Calculated properties

## first intermediate in the aqueous cleavage of the B-N bond of B(NH2)(OH)-NHB(NH2)2 (a cluster model of boron nitride) by water, 3 further explicit waters, in pure water, associative path; at this point: adduct
ωB97M-V/SMD//B3LYP-D4 results
Wiberg bond index of the B–N bond to the leaving group: 0.88
IAO atomic charge at the B centre: 0.80 e
IAO charge q(N) of the leaving atom: -0.86 e

## reaction Rh(EtCp)(chd)* → Rh(chd)* + (EtCp)* on Rh(111) precovered with 7.6 O per nm², 1.57 nm² cell, chd: 1,3-cyclohexadiene
optB88-vdW//rev-vdW-DF2 results
remark: the same calculation in rev-vdW-DF2 missed its lab check on clean surfaces' barriers; the layer has a lower arrangement that the search missed; counts from the reactant's rearranged layer; the top may be too high, as its layer is in a higher form than the reactant's; the search may have missed a lower arrangement of the layer; the clean surface's value is doubtful; DFT didn't follow the whole path; it binds differently on the clean surface
ΔE_TS relative to the clean surface (gas-phase reference for both): 0.82 eV

## gas-phase dissociative electron attachment e⁻ + Mg(EtCp)(OH) → Mg(OH) + EtCp⁻
B2GP-PLYP-D3(BJ)//ωB97X-D3(BJ) results
remark: not checked against measurements
E_th (thermochemical, 0 K): 1.72 eV

## decomposition of Si₃H₈* to SiH₃SiH₂* + SiH₃* on t-MoSi₂(112) with Si termination and a precoverage of 1.8 C₆H₆/nm², in-plane cell area 1.65 nm²
r2SCAN+rVV10//rev-vdW-DF2 results
remark: the same calculation in rev-vdW-DF2 missed its lab check on clean surfaces' barriers; only an estimate, as no saddle converged
intrinsic activation energy of the surface step, from the adsorbed reactant: 0.93 eV
TS energy vs. gas-phase reactant: 0.30 eV

## CH3O adsorbed on Ir(111) precovered with 1.9 hfac per nm², 1.61 nm² cell, hfac: hexafluoroacetylacetonate
RPBE//rev-vdW-DF2 results
remark: the same calculation in rev-vdW-DF2 missed its lab check on clean surfaces; the clean surface's cell may differ in width
ΔΔE_ads vs. clean surface (positive = weaker binding): 0.11 eV

## an O vacancy near the interface of HfO2 on GaN(0001), 1.5 Å into the amorphous HfO2 from interface 2, the N face, (000-1), of GaN against HfO2, at a site bonded to 3 Hf, Fermi level at the VBM of GaN, against O2 molecules
r²SCAN results
remark: one site in one model; a nearby site is lower; a lower state of another sort isn't counted; the defect moves or rebonds away from this site; a lower structure may be missing; not checked against measurements
formation energy of the +2 charge state: 4.77 eV

## GaAs(110)-supported Sn_3 cluster (bare support), adsorption only, no surface reaction
rev-vdW-DF2 results
remark: the same calculation in r2SCAN+rVV10 missed its lab check; the flat form isn't level
energy of the heaped or upright form relative to the flat-lying form: 0.83 eV

## amorphous In-Ga-Zn-O (In:Ga:Zn = 1:4:1), Ga atom (bonded to 5 O at 1.90 to 1.98 Å), quenched sample no. 3, free of defects
LAK on r2SCAN geometries results
remark: such values missed their lab check; a learned potential made the glass
C_Q(⁷¹Ga): 16.0 MHz

## tantalum disilicide (TaSi₂) (#180), Sn diffusion via vacancies, Si sublattice, paired with V_Si, rich limits at the elemental references or the onset of spontaneous vacancy formation, other compounds not considered
r²SCAN results
remark: this method missed its lab check; diffusion in real samples may be far faster
activation energy for diffusion including vacancy formation in the tantalum-rich limit: 1.92 eV
activation energy for diffusion including vacancy formation in the silicon-rich limit: 2.61 eV

## Ge vacancy near the SiO₂/Si₀.₇₅Ge₀.₂₅(110) interface (Si₀.₇₅Ge₀.₂₅ strained to Si), 8.7 angstroms inside the Si₀.₇₅Ge₀.₂₅ from interface 1, at a site with 2 Ge and 2 Si bonds
HSE results
remark: one site in one model; one charge is only metastable; this method missed its lab check
ε(+1/0) − E_VBM, a-SiO₂: 3.65 eV
E_CBM(a-SiO₂) − ε(+1/0): 3.82 eV
defect transition level (-2/-3) above E_V of Si₀.₇₅Ge₀.₂₅: 1.21 eV
depth of the (-2/-3) level below the Si₀.₇₅Ge₀.₂₅ conduction band minimum: -0.31 eV
ε(-2/-3) − E_VBM, a-SiO₂: 5.04 eV
E_CBM(a-SiO₂) − ε(-2/-3): 2.44 eV

## substitutional N on a threefold-coordinated Ge site with three Ge neighbors near the GeO₂/Ge(001) interface, distance from interface 1 into the Ge: 0.8 Å
HSE results
remark: one site in one model; not checked against measurements
passivation reaction energy (negative if exothermic) exchanging atoms with N2 molecules and Ge (Fermi level at mid-gap of Ge): 0.42 eV

## reactant complex of the gas-phase oxidative addition Rh(acetylacetonate)(CO) + HBr → RhH(acetylacetonate)Br(CO), singlet; acac: acetylacetonate
ωB97M-V//ωB97X-D3(BJ) results
remark: not checked against measurements
H − H(separated reactants) at 298 K: -80.9 kJ/mol

## gaseous SiH2(tBu), name: (tert-butyl)dihydridosilicon
G0W0@ωB97X-D3(BJ)//ωB97X-D3(BJ) results
remark: not checked against measurements
ionization energy of occupied level 13, counted from the highest, degenerate levels grouped: 18.7 eV
ionization energy of occupied level 14, counted from the highest, degenerate levels grouped: 18.9 eV
ionization energy of occupied level 15, counted from the highest, degenerate levels grouped: 22.4 eV
ionization energy of occupied level 16, counted from the highest, degenerate levels grouped: 25.5 eV

## rhombohedral BaTiO3 (R3m), Ta on Ti's site
r2SCAN with HSE06 band edges results
remark: a further charge may be stable; this method missed its lab check
most positive thermodynamically stable charge state: 1 e
q_min (lowest stable charge state): 0.00 e

## ordered Hf₀.₅Zr₀.₅O₂ (#7), La-Ti pair (LaZr–TiHf), polar orthorhombic phase, Hf and Zr in alternate (001) planes, charge -2, spin 1/2, about C1 symmetry, nucleus: Ti with 7 O at 1.92 to 2.48 Å, part of the defect and with the most spin
DD-PBE0 on HSE06 geometries results
remark: transition-metal guests' couplings missed their lab check; much of the isotropic part may be the PAW potential's error; the orbital term is left out, and may be large
⁴⁷Ti isotropic hyperfine coupling constant: 45.3 MHz

## molybdenum (Mo) (#229), B-O interstitial pair, 108-site cell, d(B–O) = 2.92 Å, 1 host neighbor in common, CN(B–Mo) = 6, CN(O–Mo) = 5
r²SCAN results
remark: not checked against measurements; the interaction reaches far, so further shells and periodic images may matter
binding energy (positive for attraction): 0.509 eV

## T-phase (P4mm) BaTiO₃ (001) layer between two grounded Pt (001) contacts, TiO₂-terminated, 17 cation planes thick, fcc Pt electrodes lattice-matched to the film, sharp monodomain model, top interface's terminal cations fully replaced by Al, P pointing up, toward the top interface
HSE06 band edges on the r2SCAN+rVV10 line-up results
remark: this method missed its lab check; carriers spilled into the film in r2SCAN+rVV10, so barriers and fields reflect a pinned band edge, not the interface
electron barrier Φ_e at the interface with negative bound polarization charge: 0.73 eV
E_C − E_F at the interface that the polarisation points towards: 0.15 eV
p-type Schottky barrier with polarisation pointing away from the interface: 2.59 eV
depth of the valence-band maximum below the electrode Fermi level (P toward the interface): 3.17 eV

## product complex of the gas-phase ligand exchange Co(tmeda)Cl2 + SiH(CH3)3 → CoH(tmeda)Cl + SiCl(CH3)3, quartet; tmeda: tetramethylethylenediamine
ωB97X-D3(BJ) results
entropy difference ΔS vs. free reactants (298 K, 1 bar): -157.9 J/(mol K)
Hirshfeld fragment charge (first reactant): 0.03 e
α minus β electron population on the first reactant's atoms: 2.92

## gallium monophosphide (GaP) (#216), Ga PKA, struck atom bonded to 4 P, 14.3 eV transferred, single event, 144 atoms per cell, 0 K, initial momentum ~3° off [110] and 38° off the direction to a bonded atom, Ga lying 3.9 Å downrange at a lateral offset of 0.2 Å
RPBE on r2SCAN geometries results
remark: not checked against measurements
trajectory maximum of E_pot − E_pot(perfect crystal): 9.63 eV

## oxygen-vacancy–fluorine complex near the interface of o-Hf₀.₅Zr₀.₅O₂(100) grown on a-SiO₂, in o-Hf₀.₅Zr₀.₅O₂, 1.8 Å away from interface 1
HSE results
remark: one site in one model; the defect moves or rebonds away from this site; not checked against measurements
binding energy (positive if bound) relative to interstitial F 3.5 Å into the orthorhombic Hf0.5Zr0.5O2 (Fermi level at the VBM of orthorhombic Hf0.5Zr0.5O2): 1.47 eV
binding energy (positive if bound) relative to interstitial F 3.5 Å into the orthorhombic Hf0.5Zr0.5O2 (Fermi level at mid-gap of orthorhombic Hf0.5Zr0.5O2): 1.47 eV

## MgCp2 adsorbed on 4H-SiC(0001), with one H on each top Si atom, undissociated, 1.02 molecules/nm²
HSE06-D3//r2SCAN+rVV10 results
remark: not checked against measurements
adsorption energy, negative when adsorption is favourable: -0.45 eV

## the first transition state in the aqueous cleavage of the Ge-O bond of Ge(GeH3)(OH)2-OGeH3 (a cluster model of germanium's native oxide) by acid hydrolysis with H3O⁺, 3 further explicit waters, etchant at 1 mol/L, associative path; at this point: Ge-O forms and H transfer
B3LYP-D4/C-PCM results
Ge–O distance to the leaving group: 1.846 Å
magnitude of the imaginary wavenumber: 470 cm^-1
internuclear distance of the nascent Ge–O bond: 2.774 Å
angle θ between the incipient bond and the bond to the leaving group (LG): 164 °

## amorphous In-Ga oxide (In:Ga = 1:5), O atom (bonded to 3 Ga; 2.55 Å from the defect) at an O vacancy holding one H (charge -1; as H on metal; the missing O was bonded to 3 Ga; nearest metals Ga at 1.7 Å, Ga at 1.8 Å, Ga at 2.2 Å, In at 3.2 Å and Ga at 3.4 Å)
LAK on r2SCAN geometries results
remark: such values missed their lab check; a learned potential made the glass; metals trap two of the electrons, and in HSE06 such forms are almost never as stable as charge +1
C_Q (e²qQ/h) of ¹⁷O: 6.31 MHz

## Pd2Si (P-62m), Cd migration by the vacancy mechanism, on Pd's site, paired with a vacancy of Pd
optB86b-vdW on r2SCAN geometries results
remark: not checked against measurements; activation energies built on it missed their lab check
migration energy in the (001) plane: 1.29 eV
upper-bound activation energy for migration in three dimensions: 1.47 eV
maximum saddle-point energy of the dopant-moving jumps, with the lowest dopant–vacancy pair as zero: 0.31 eV